* mcbirneyite (Cu3V2O8): HSE06 (remark: relaxed again to a b axis 7% longer than its try's) ν of the strongest IR band at the HSE06 level 711 cm⁻¹, maximum IR mode intensity calculated with HSE06 3186 km/mol per formula unit, HSE06 total integrated infrared absorption intensity per unit volume 65.08 km/mol per Å³, HSE06-calculated ratio of the strongest infrared line's strength to the summed strength of all lines 30 %, highest Γ-point phonon frequency without LO–TO splitting (HSE06) 941 cm⁻¹
* Sc3GaO6 in R-3: HSE06 ν of the strongest IR band at the HSE06 level 386 cm⁻¹, maximum IR mode intensity calculated with HSE06 2092 km/mol per formula unit, HSE06 total integrated infrared absorption intensity per unit volume 82.62 km/mol per Å³, HSE06-calculated ratio of the strongest infrared line's strength to the summed strength of all lines 22 %, highest Γ-point phonon frequency without LO–TO splitting (HSE06) 699 cm⁻¹
* Mn2CrO6 in P-31m: HSE06 ν of the strongest IR band at the HSE06 level 525 cm⁻¹, maximum IR mode intensity calculated with HSE06 7100 km/mol per formula unit, HSE06 total integrated infrared absorption intensity per unit volume 212.86 km/mol per Å³, HSE06-calculated ratio of the strongest infrared line's strength to the summed strength of all lines 41 %, highest Γ-point phonon frequency without LO–TO splitting (HSE06) 758 cm⁻¹
* Y3MoO6 in R-3: HSE06 ν of the strongest IR band at the HSE06 level 348 cm⁻¹, maximum IR mode intensity calculated with HSE06 1683 km/mol per formula unit, HSE06 total integrated infrared absorption intensity per unit volume 57.77 km/mol per Å³, HSE06-calculated ratio of the strongest infrared line's strength to the summed strength of all lines 21 %, highest Γ-point phonon frequency without LO–TO splitting (HSE06) 641 cm⁻¹